Computed values

NiAg2CuIn2 in P3m1 (-4.5% biaxial strain in the (0001) plane) was studied in r²SCAN, where its strain component in the direction normal to (0001) equals 6.436 %.
Within r²SCAN, Nb3Ru4In in R-3m, no. 166 (+1.5% equibiaxial strain in (0001)) is found to have a strain component in the direction normal to (0001) of -1.323 %.
TiIn2AlO6 in R3, no. 146 (-2% equibiaxial strain in (0001)) was studied in r²SCAN, where its strain component in the direction normal to (0001) equals 2.051 %.
ordered In0.5Al0.5Sb in R3m, no. 160 (+2% equibiaxial strain in (0001)) was studied in r²SCAN, where its strain component in the direction normal to (0001) equals -1.049 %.
CsInI3 in R-3 (+1.5% biaxial strain in the (0001) plane) was studied in PBEsol, where its strain component in the direction normal to (0001) equals -1.639 %.
InGaAl5P7 in R3m, no. 160 (+1% equibiaxial strain in (0001)) was studied in HSE06, where its strain component in the direction normal to (0001) equals -0.507 %.
In4Al3Sb7 in R3m, no. 160 (+3% equibiaxial strain in (0001)) was studied in HSE06, where its strain component in the direction normal to (0001) equals -1.496 %.
Within r²SCAN, In5Al3P4Sb4 in R3m (+0.8% biaxial strain in the (0001) plane) is found to have a strain component in the direction normal to (0001) of -0.435 %.
Ca2OsBiO6 in R-3, no. 148 (-2% equibiaxial strain in (0001)) was studied in HSE06, where its strain component in the direction normal to (0001) equals 2.016 %.
Within HSE06, Mg4Ge3Se5Te2 in R3m, no. 160 (-1% equibiaxial strain in (0001)) is found to have a strain component in the direction normal to (0001) of 0.731 %.
As8Te3 in R-3m (-1.5% biaxial strain in the (0001) plane) was studied in r2SCAN+D3(BJ), where its strain component in the direction normal to (0001) equals 2.666 %.
Within HSE06, Rb3SbF6 in R3, no. 146 (-1% equibiaxial strain in (0001)) is found to have a strain component in the direction normal to (0001) of 1.140 %.
Within PBEsol, D019 Fe3Ge in P63/mmc, no. 194 (-2.4% equibiaxial strain in (0001)) is found to have a strain component in the direction normal to (0001) of 1.608 %.
GeBi2Se4 in R-3m, no. 166 (-0.8% equibiaxial strain in (0001)) was studied in PBEsol, where its strain component in the direction normal to (0001) equals 1.002 %.
Within HSE06, Pb6SSe4Te in P3m1 (-1.2% biaxial strain in the (0001) plane) is found to have a strain component in the direction normal to (0001) of 1.226 %.
Within r²SCAN, Pb6CdSTe6 in R3m, no. 160 (+0.5% equibiaxial strain in (0001)) is found to have a strain component in the direction normal to (0001) of -0.518 %.
Within r²SCAN, Pd4CuIn5 in P3m1, no. 156 (+2% equibiaxial strain in (0001)) is found to have a strain component in the direction normal to (0001) of -2.630 %.
Within PBEsol, Eu2H3Cl in P-3m1, no. 164 (+2.4% equibiaxial strain in (0001)) is found to have a strain component in the direction normal to (0001) of -1.530 %.
Within r²SCAN, In3Al2N2P3 in R3m, no. 160 (-2% equibiaxial strain in (0001)) is found to have a strain component in the direction normal to (0001) of 1.107 %.
Within HSE06, K4CdCl6 (tetrapotassium cadmium hexachloride) in R-3c, no. 167 (-3% equibiaxial strain in (0001)) is found to have a strain component in the direction normal to (0001) of 1.830 %.
Within r2SCAN+rVV10, Al3B3N4As2 in P3m1, no. 156 (-1% equibiaxial strain in (0001)) is found to have a strain component in the direction normal to (0001) of 0.334 %.
CoPt in P-3m1, no. 164 (+0.5% equibiaxial strain in (0001)) was studied in PBEsol, where its strain component in the direction normal to (0001) equals -0.388 %.
Hf2TiSSe5 in P3m1, no. 156 (+0.5% equibiaxial strain in (0001)) was studied in HSE06+D3, where its strain component in the direction normal to (0001) equals -0.166 %.
Hf4Al3 in P6/mmm, no. 191 (+1.5% equibiaxial strain in (0001)) was studied in r²SCAN, where its strain component in the direction normal to (0001) equals -0.796 %.
trigonal Ge2Bi2Te5 (-2.4% equibiaxial strain in (0001)) was studied in r2SCAN+rVV10, where its strain component in the direction normal to (0001) equals 2.300 %.
Na2ZrSeO6 in R-3, no. 148 (+2% equibiaxial strain in (0001)) was studied in HSE06, where its strain component in the direction normal to (0001) equals -1.298 %.
Within HSE06, RbCdSbCl6 in P312, no. 149 (+2.4% equibiaxial strain in (0001)) is found to have a strain component in the direction normal to (0001) of -3.497 %.
Nb4MoSi3C8 in P3m1, no. 156 (-0.8% equibiaxial strain in (0001)) was studied in r²SCAN, where its strain component in the direction normal to (0001) equals 0.523 %.
Within PBEsol, InGa2Al3N6 in P3m1, no. 156 (-0.75% equibiaxial strain in (0001)) is found to have a strain component in the direction normal to (0001) of 0.412 %.
NbTiMoS6 in P3m1 (+1% biaxial strain in the (0001) plane) was studied in r2SCAN+D3(BJ), where its strain component in the direction normal to (0001) equals -0.389 %.
Within HSE06, K2CdSnI6 in R3, no. 146 (+2% equibiaxial strain in (0001)) is found to have a strain component in the direction normal to (0001) of -2.652 %.
Within r2SCAN+rVV10, SnSiTe3 in P-31m, no. 162 (+0.75% equibiaxial strain in (0001)) is found to have a strain component in the direction normal to (0001) of -0.718 %.